{"formula": "B atom adsorbed on the Si-terminated TaSi2(10-12) surface", "xc": "rev-vdW-DF2", "remark": "this method missed its lab check", "E_form using BH3 gas and H2 gas as references [eV]": -0.99}
{"formula": "adsorbed CH3CH2CH2CH on Si-terminated tetragonal WSi2(112)", "xc": "RPBE//rev-vdW-DF2", "remark": "the same calculation in rev-vdW-DF2 missed its lab check", "E_form using CH4 gas and H2 gas as references [eV]": 3.40}
{"formula": "F on O's site in amorphous Ga-Zn oxide (Ga:Zn = 2:1)", "case": "at an O site originally bonded to Ga at 1.85 Å, Ga at 2.03 Å, Zn at 2.12 Å, Zn at 2.15 Å, Fermi level at the conduction band minimum, against ½F2 and ½O2", "xc": "HSE06 (relaxed in HSE06)", "remark": "a learned potential made the glass; not checked against measurements; one site in one model; includes a lasting rearrangement of the glass", "formation energy in charge state -1 [eV]": 0.54}
{"formula": "CHCH2CHC adsorbed on the Ru (0001) facet", "xc": "RPBE//rev-vdW-DF2", "remark": "the same calculation in rev-vdW-DF2 missed its lab check", "E_form using CH4 gas and H2 gas as references [eV]": 4.57}
{"formula": "CH3C(CH)NC adsorbed on Co/Si-terminated CoSi(100)", "xc": "rev-vdW-DF2", "remark": "this method missed its lab check", "E_form (ref. CH4(g), NH3(g), H2(g)) [eV]": 4.70}
{"formula": "AlCp adsorbed on Al-terminated Al3Ti(110)", "xc": "r2SCAN+rVV10//rev-vdW-DF2", "remark": "the same calculation in rev-vdW-DF2 missed its lab check", "formation energy (against AlCp(g)) [eV]": -2.32, "energy of formation from Al(s), CH4(g) and H2(g) [eV]": 5.42}
{"formula": "CH3C(O)2CHC(CH2)O adsorbed on Rh(211)", "xc": "RPBE//rev-vdW-DF2", "remark": "the same calculation in rev-vdW-DF2 missed its lab check", "E_form (ref. CH4(g), H2O(g), H2(g)) [eV]": 7.92}
{"formula": "NH2 adsorbate on Al3Ta(110), Al-terminated", "xc": "RPBE//rev-vdW-DF2", "remark": "the same calculation in rev-vdW-DF2 missed its lab check", "E_form using NH3 gas and H2 gas as references [eV]": -0.84}
{"formula": "H_O in a-InGaZnO4 (cooling rate 3 K/ps)", "case": "site-averaged, Fermi level at the conduction band minimum (n-type limit), ½O2 and ½H2 references", "xc": "HSE06 (relaxed in HSE06)", "remark": "a learned potential made the glass; not checked against measurements", "formation energy in charge state +1 [eV]": 3.16}
{"formula": "cyclo[C(CHCH2)CHCHCHCH] adsorbed on Ir(111)", "xc": "RPBE//rev-vdW-DF2", "remark": "the same calculation in rev-vdW-DF2 missed its lab check", "E_form using CH4 gas and H2 gas as references [eV]": 7.82}
{"formula": "Al(N(CH3)3) adsorbed on Al-terminated θ-CuAl2(001)", "xc": "rev-vdW-DF2", "remark": "this method missed its lab check", "energy of formation from Al(s), CH4(g), NH3(g) and H2(g) [eV]": 1.89}
{"formula": "cyclo-SiSiSi_ads at the Mo(321) surface", "xc": "r2SCAN+rVV10//rev-vdW-DF2", "remark": "the same calculation in rev-vdW-DF2 missed its lab check; an adsorbate's atoms are at most weakly bonded to each other", "E_form using SiH4 gas and H2 gas as references [eV]": -3.77}